Computed values

Within DD-RSH-CAM, the point defect Au<sub>Ga</sub> in GaP (gallium phosphide) (remark: spin-orbit coupling matters here, and is left out; may be too deep; less sure for a partly filled d or f shell) is found to have a trap level E<sub>t</sub> − E<sub>v</sub> (0/−) of 0.69 eV, a trap depth E<sub>c</sub> − E<sub>t</sub> (0/−) of 1.62 eV, a trap level E<sub>t</sub> − E<sub>v</sub> (−/2−) of 1.21 eV and a trap depth E<sub>c</sub> − E<sub>t</sub> (−/2−) of 1.10 eV.

Ca<sub>Ga</sub>–Cd<sub>Ga</sub> in GaN (gallium nitride) (total magnetization (μB): 1 for q = -1, 0 for q = -2, metastable minimum for q = -2) was studied in r2SCAN meta-GGA (remark: the pair isn't bound at some charges; this method missed its lab check), where its trap level E<sub>t</sub> − E<sub>v</sub> (−/2−) equals 0.93 eV and its trap depth E<sub>c</sub> − E<sub>t</sub> (−/2−) equals 1.43 eV.

Within r2SCAN meta-GGA, V<sub>O</sub>–V<sub>Zr</sub> in ordered Hf<sub>0.5</sub>Zr<sub>0.5</sub>O<sub>2</sub> in Pc (O position, neighbour shell 1 Hf + 2 Zr averaging 2.11 Å, spin moment 0 μB at q = -2, 1 μB at q = -3) (remark: this method missed its lab check) is found to have a trap level E<sub>t</sub> − E<sub>v</sub> (2−/3−) of 4.17 eV and a trap depth E<sub>c</sub> − E<sub>t</sub> (2−/3−) of 0.30 eV.

An As atom occupying a Si lattice site adjacent to a vanadium atom occupying a Si lattice site in 4H-SiC (most stable configuration of each charge state) was studied in r2SCAN meta-GGA (remark: not checked against measurements), where its trap level E<sub>t</sub> − E<sub>v</sub> (+/0) equals 1.33 eV, its linear pressure coefficient of ε(+1/0) − E<sub>VBM</sub> equals 12 meV/GPa and its pressure coefficient of the depth of the (+1/0) charge transition level below the conduction band edge equals -10 meV/GPa.